Calculations on the (11-1) surface of Ag2Ga2Te3Se (space group C2) (ending in AgTe over GaTe, from the bulk band edges) with hybrid DFT (HSE06) yield an electron affinity (EA) of 4.21 eV.
Calculations on a (30$\bar{1}$) slab of LaY$_{3}$Se$_{6}$ (space group #11) (outermost layer Se, subsurface 2 Se, from the bulk band edges) with r²SCAN+rVV10 yield an electron affinity (EA) of 4.91 eV.
Calculations on a (111) slab of thortveitite-type magnesium diarsenate (space group #12) (outermost layer O, subsurface O and Mg, from the bulk band edges) with DFT (r2SCAN) yield an electron affinity (EA) of 3.51 eV.
Calculations on a (10$\bar{1}$1) slab of Cr$_{2}$(CN$_{2}$)$_{3}$ (chromium(III) carbodiimide) (space group #167) (outermost layer N, subsurface CN, from the bulk band edges) with hybrid DFT (HSE06) yield an electron affinity (EA) of 4.35 eV.
With hybrid DFT (HSE06), we obtain for the (101) surface of BeGeN2 (space group I-42d) (ending in half a plane of N over Be, from the bulk band edges) an electron affinity (EA) of 2.89 eV.
With hybrid DFT (HSE06), we obtain for a (001) slab of Ruddlesden-Popper Sr$_{3}$Mn$_{2}$O$_{7}$ (outermost layer O, subsurface Sr, from the bulk band edges) an electron affinity (EA) of 2.18 eV.
With r²SCAN+rVV10, we obtain for a (101) slab of Ga$_{2}$Se$_{3}$ (gallium sesquiselenide) (space group #109) (outermost layer a half-occupied layer of Ga, subsurface 3 Se, from the bulk band edges) an electron affinity (EA) of 3.20 eV.
With r²SCAN+rVV10, we obtain for a (100) slab of C$_{9}$H$_{11}$Cd$_{2}$NO$_{13}$ (space group #2) (outermost layer H (out of H$_{2}$O$_{2}$), subsurface a half-occupied layer of H, HO$_{2}$ (out of H$_{2}$O$_{2}$) and 2 O, from the bulk band edges) an electron affinity (EA) of 3.57 eV.
With DFT (r2SCAN), we obtain for a (010) slab of Ca$_{3}$SiO (space group #62) (outermost layer a half-occupied layer of Ca, subsurface O, from the bulk band edges) (remark: The ionisation energy lies outside the usual range, so it may be wrong) an electron affinity (EA) of 1.22 eV.
With DFT (r2SCAN), we obtain for a (10$\bar{1}$1) slab of Ti$_{2}$FeNiSb$_{2}$ (space group #160) (outermost layer Ti, subsurface Sb and Fe, from the bulk band edges) an electron affinity (EA) of 2.63 eV.
With hybrid DFT (HSE06), we obtain for the (10-10) surface of Cs2S2O6 (space group P63mc) (ending in Cs (out of CsS2) over O, 2 O, 2 S (out of CsS2) and 2 O, from the bulk band edges) an electron affinity (EA) of -0.46 eV.
Calculations on a (100) slab of Na$_{4}$Ge$_{2}$Se$_{5}$ (space group #2) (outermost layer a half-occupied layer of Na, subsurface Se and Na, from the bulk band edges) with r²SCAN+rVV10 yield an electron affinity (EA) of 2.84 eV.
Calculations on a (100) slab of Sr$_{2}$LaTa$_{3}$O$_{11}$ (space group #71) (outermost layer Sr$_{2}$LaTa$_{3}$O$_{11}$, subsurface Sr$_{2}$LaTa$_{3}$O$_{11}$, from the bulk band edges) with hybrid DFT (HSE06) yield an electron affinity (EA) of 1.60 eV.
Calculations on a (310) slab of Y$_{2}$O$_{2}$(SO$_{4}$) (yttrium oxysulphate) (space group #15) (outermost layer O, subsurface 4 O, from the bulk band edges) with DFT (r2SCAN) yield an electron affinity (EA) of 1.48 eV.
With r²SCAN+U, we obtain for a (010) slab of K$_{2}$Fe(SO$_{4}$)$_{2}$·6H$_{2}$O (space group #14) (outermost layer O, subsurface H, from the bulk band edges) an electron affinity (EA) of 1.24 eV.
With r²SCAN+rVV10, we obtain for the (010) surface of (H3O)2ZrF6 (space group C2/c) (ending in 2 H over 2 F, from the bulk band edges) an electron affinity (EA) of 2.16 eV.